Simulation summary

Rb3ReO4 [Imm2] (-1.2% uniaxial strain along [001]) was studied in r2SCAN0, where its reflectance at 589 nm equals 7.981 %, its refractive index at 589 nm equals 1.788, its extinction coefficient at 589 nm equals 0.000, its refractive index at 193 nm equals 2.143 and its extinction coefficient at 193 nm equals 0.315.

Cd4Ga6O12S [I-43m] was studied in PBEsol, where its reflectance at 589 nm equals 15.18 %, its refractive index at 589 nm equals 2.271, its extinction coefficient at 589 nm equals 0.102, its refractive index at 193 nm equals 1.927 and its extinction coefficient at 193 nm equals 0.684.

V2MoGe2Si4 [C2] (at 6 GPa) was studied in PBEsol, where its reflectance at 589 nm equals 50.13 %, its refractive index at 589 nm equals 4.488, its refractive index at 193 nm equals 1.946 and its extinction coefficient at 193 nm equals 3.785.

Within r2SCAN, CoRu3Cu4 [P4mm] is found to have a reflectance at 589 nm of 69.79 %, a refractive index at 589 nm of 3.499 and a refractive index at 193 nm of 1.012.

In3Al3P5Sb [P3m1] was studied in MS-B86bl, where its reflectance at 589 nm equals 31.26 %, its refractive index at 589 nm equals 3.511, its extinction coefficient at 589 nm equals 0.286, its refractive index at 193 nm equals 1.245 and its extinction coefficient at 193 nm equals 2.577.

Within v2-sregTM, TaNbS4 [P2/m] (remark: doubtful: the result may have an error that comes from the set-up or the analysis) is found to have a reflectance at 589 nm of 28.99 %, a refractive index at 589 nm of 1.648 and an extinction coefficient at 589 nm of 1.507.

Within PBEsol, FeAg2Cu3Sn6 [P3m1] is found to have a reflectance at 589 nm of 73.76 %, a refractive index at 589 nm of 2.321, an extinction coefficient at 589 nm of 4.936, a refractive index at 193 nm of 0.801 and an extinction coefficient at 193 nm of 1.991.

Pb4Zr3O10 [I4/mmm] was studied in mBJ, where its reflectance at 589 nm equals 17.40 %, its refractive index at 589 nm equals 2.431, its extinction coefficient at 589 nm equals 0.000, its refractive index at 193 nm equals 2.519 and its extinction coefficient at 193 nm equals 1.667.